Calculated properties

BaRhCu<sub>2</sub> intermetallic (space group R3m), (11-20) face, 4.3 Å film by r²SCAN => computed E<sub>g</sub> 0.00 eV